DFT results

When the band of the C-C stretch of CH bonded to two C and Hf (the lower in wavenumber of 2 such; 2 modes per cell) at the reacting site after the step O-Hf(C5H5)2Cl* + H2O → O-Hf(C5H5)2(OH)* + HCl (earlier: HfCp2Cl2 binds at O-H and loses Cl as HCl) on α-cristobalite SiO2(101) slab bearing 4.9 single silanols (≡Si-OH) per square nanometer of surface (cell area 1.6 nm²) is calculated with GGA-PBEsol (remark: another conformer than in r2SCAN+rVV10; the product may have lower forms), the mean length of the stretching bonds is 1.418 Å.